[HSE06 on r²SCAN geometries] InP [F-43m], C substituting for P at the In core of a 30° Shockley partial, Burgers vector 1/6⟨112⟩, line along ⟨110⟩, glide plane (111), core structure: glide set, with its core atoms paired along the line, one defect per 16.7 Å of line (remark: not checked against measurements): most stable charge state (at the core, Fermi level 65% of the way up the gap) = 1 e, most stable charge state (in the bulk, Fermi level 65% of the way up the gap) = -1 e
[r²SCAN+rVV10] hydroxylated bixbyite-type In2O3(111), 3.4 bridging OH/nm², etch step *In + *OH + HF(g) → *In-F + H2O(g) (HF turning OH into H2O), 1.78 nm² surface cell: highest occupied level of the slab (before the step, relative to vacuum) = -5.78 eV, lowest unoccupied level of the slab (before the step, relative to vacuum) = -4.04 eV, highest occupied level of the slab (after the step, with any gaseous product gone, relative to vacuum) = -6.02 eV, lowest unoccupied level of the slab (after the step, with any gaseous product gone, relative to vacuum) = -4.28 eV
[DD-PBE0 on HSE06 geometries] GaN, zinc–calcium complex (Zn_Ga–Ca_Ga), charge -1, spin 1/2, about Cs symmetry, nucleus: Ga with 4 N at 1.92 to 1.94 Å, 1.92 Å from the atom with the most spin, mean of 2 alike: quadrupole coupling eQVzz/h of ⁶⁹Ga = 10.7 MHz, net spin on the atom (in its Voronoi cell) = -0.005 electrons
[r²SCAN+rVV10] bare Ru(0001), band of the antisymmetric deformation of CH3 bonded to Si (mixed with the antisymmetric deformation of CH3 bonded to Ru and Si; 2 modes per cell) at the reacting site before the step SiMe3* → SiMe2* + Me* (earlier: SiMe3(NMe2) dissociates at its bond to NMe2), 1.0 nm² cell (remark: such values missed their lab check in r2SCAN+rVV10): harmonic wavenumber (intensity-weighted mean) = 1439 cm-1, harmonic wavenumber with D in place of H = 1041 cm-1
[HSE06] wurtzite AlN [P63mc], Ca on Al's site next to a vacancy of N, charge +1, spin 1/2, about Cs symmetry, nucleus: N with 4 Al at 1.85 to 1.91 Å, 1.85 Å from the atom with the most spin, mean of 2 alike: isotropic ¹⁴N hyperfine coupling a = 8.01 MHz, axial ¹⁴N hyperfine coupling b (A∥ = a + 2b) = 1.89 MHz, quadrupole coupling eQVzz/h of ¹⁴N = 0.43 MHz, field-gradient asymmetry η = 0.43, net spin on the atom (in its Voronoi cell) = 0.036 electrons, net s spin on the atom (in its PAW sphere) = 0.003 electrons
[r²SCAN + harmonic transition-state theory] a Si dangling bond (backed by three Si) near the interface of HfSiO4 on Si(001), 0.6 Å into the Si from interface 1, the upper (001) face of Si against HfSiO4, total charge 0, reaction: Si-H + HCl → Si-Cl + H2 (remark: one path at one site in one model; only H's modes are counted; no tunnelling; not checked against measurements): kinetic isotope effect on the forward rate, hydrogen over deuterium (at 125 °C) = 1.6, kinetic isotope effect on the forward rate, hydrogen over deuterium (at 400 °C) = 1.5, kinetic isotope effect on the reverse rate, hydrogen over deuterium (at 125 °C) = 1.7, kinetic isotope effect on the reverse rate, hydrogen over deuterium (at 400 °C) = 1.7
[HSE06 ΔSCF on r²SCAN geometries] 2H-MoS2, selenium–chlorine complex (Se_S–Cl_S), 2H polytype, at the measured lattice, charge +1, atom: Cl with 3 Mo at 2.46 Å, part of the defect (remark: such values missed their lab check, which had only other elements): core-level Cl 2p binding-energy shift (relative to Cl on S's site at charge +1) = 0.04 eV
[DD-RSH-CAM] ordered Mg0.25Zn0.75Se [P-43m], substitutional silver on the magnesium site, chemically ordered alloy (remark: this method missed its lab check): highest stable charge = 1 e, lowest stable charge = -1 e
[r²SCAN+rVV10//rev-vdW-DF2] reaction Si2H6* → 2 SiH3* on Co/Si-terminated CoSi(100) precovered with 2.6 acac per nm², 1.56 nm² cell, acac: acetylacetonate (remark: the same calculation in rev-vdW-DF2 missed its lab check on clean surfaces' barriers; the barrier may be too high, as the path starts above the reactants' lowest state; the slab's lower magnetic state isn't used): reverse activation barrier from the separately adsorbed products = 1.57 eV, energy of the transition state relative to the gas-phase reactant = 0.54 eV
[ωB97M-V/SMD//B3LYP-D4] aqueous-phase reaction of H3PO4, aided by H3O⁺, with the silicon nitride model compound Si(NH2)(OH)2-NH2 to break the Si–N bond, associative mechanism, 3 additional explicit waters, preformed etchant complex at 1 mol/L (remark: this method missed its lab check): Gibbs energy of the reactant complex relative to the separated reactants (25 °C) = -12.9 kJ/mol, Gibbs energy of the first transition state relative to the separated reactants (Si-O forms, 25 °C) = -12.1 kJ/mol, Gibbs energy of the intermediate relative to the separated reactants (adduct, 25 °C) = -85.1 kJ/mol, Gibbs energy of the second transition state relative to the separated reactants (Si-N breaks and H transfer, 25 °C) = -51.1 kJ/mol, Gibbs energy of the product complex relative to the separated reactants (25 °C) = -129.4 kJ/mol
[r2SCAN] single interstitial Ge atom in a-Ru37Ta37N26, inserted into the largest voids, then relaxed, average over sites (remark: this method missed its lab check; a learned potential made the glass; other atoms move most in some hops; single hops understate the barrier to diffusion): barrier of the easiest single hop = 1.09 eV, solution energy at the easiest hop's saddle (against bulk Ge) = 2.24 eV
[r²SCAN+rVV10] bare m-HfO2(001) surface, C atom (bonded to H and 2 O, and to O of the surface) of intact adsorbed HCOOH, 0.95 nm⁻² coverage (remark: the surface is metastable, as it has a lower form; at best metastable, as a reacted form is lower; a bond of the surface opens): bond length C-H = 1.09 Å, shortest bond length C-O = 1.34 Å, longest bond length C-O = 1.47 Å, bond length C-O (to the surface) = 1.40 Å, height above the adsorbate-free surface's top heavy atom = 0.9 Å